DFT results

r²SCAN+U gives triclinic Y₄CoCr₃O₁₂ [P1̄, #2] an rms displacement of Cr along the a axis at 298 K of 0.053 Å, an rms displacement of Cr along the b axis at 298 K of 0.053 Å, a square root of the c-axis mean-square displacement (MSD) of Cr at 298 K of 0.052 Å, an rms displacement of O along the a axis at 298 K of 0.070 Å, an rms displacement of O along the b axis at 298 K of 0.069 Å and a square root of the c-axis mean-square displacement (MSD) of O at 298 K of 0.071 Å. r²SCAN predicts that monoclinic InF₂ [C2/c, #15] (evaluated at temperature T = 300 K) has a 50% quantile of the κL-weighted phonon frequency distribution of 39 1/cm and a 90% quantile of the κL-weighted phonon frequency distribution of 390 1/cm. r²SCAN gives monoclinic Sc₆Te₂S [C2/m, #12] a calculated band gap in the presence of spin-orbit coupling of 0.00 eV. r²SCAN+rVV10 gives monoclinic YBiSe₃ [P2₁/m, #11] (evaluated at temperature T = 600 K) an a-axis lattice thermal conductivity of a single 100 nm grain of 0.52 W/m·K, a grain-interior phonon thermal conductivity parallel to b at 100 nm grain size of 1.1 W/m·K and a single-grain lattice thermal conductivity κl (c axis, 100 nm grain) of 0.48 W/m·K. r²SCAN predicts that tetragonal ZrTiAs [I4/mmm, #139] has an E_form of -1.10 eV per atom. r²SCAN predicts that Yb3P6O6N8 [P-3] has a specific heat capacity at constant volume cV (T = 298 K) of 0.388 J/(g K). r²SCAN gives orthorhombic SrAu₂(SO₄)₄ [Fddd, #70] a vibrational Helmholtz free energy at 50 K of 91 meV/atom, a vibrational Helmholtz free energy at 100 K of 89 meV/atom, a vibrational Helmholtz free energy at 200 K of 78 meV/atom, a vibrational Helmholtz free energy at 298 K of 61 meV/atom, a vibrational Helmholtz free energy at 600 K of -24 meV/atom and a vibrational Helmholtz free energy at 1000 K of -186 meV/atom. r²SCAN+rVV10 predicts that rhombohedral Ba₃MnUS₆ [R3̄c, #167] has an average Ba vibrational frequency ωav of 90 1/cm, an average Mn vibrational frequency ωav of 140 1/cm, an average U vibrational frequency ωav of 100 1/cm and an average S vibrational frequency ωav of 209 1/cm. r²SCAN+rVV10 predicts that orthorhombic Ag₃NbTe₂S₂ [Cmm2, #35] has a vibrational Helmholtz free energy at 50 K of 27 meV/atom, a vibrational Helmholtz free energy at 100 K of 20 meV/atom, a vibrational Helmholtz free energy at 200 K of -5 meV/atom, a vibrational Helmholtz free energy at 298 K of -41 meV/atom, a vibrational Helmholtz free energy at 600 K of -195 meV/atom and a vibrational Helmholtz free energy at 1000 K of -458 meV/atom. r²SCAN+rVV10 gives wurtzite MgSe [P6₃mc, #186] a vibrational Helmholtz free energy at 50 K of 35 meV/atom, a vibrational Helmholtz free energy at 100 K of 31 meV/atom, a vibrational Helmholtz free energy at 200 K of 13 meV/atom, a vibrational Helmholtz free energy at 298 K of -16 meV/atom, a vibrational Helmholtz free energy at 600 K of -145 meV/atom and a vibrational Helmholtz free energy at 1000 K of -376 meV/atom. r²SCAN+U and HSE06 gives α-VO(TeO₃) an ε(0) of 13.7. r²SCAN and r²SCAN+rVV10 gives monoclinic Ba₂P₇Br [P2₁/m, #11] an ε(0) of 11.2.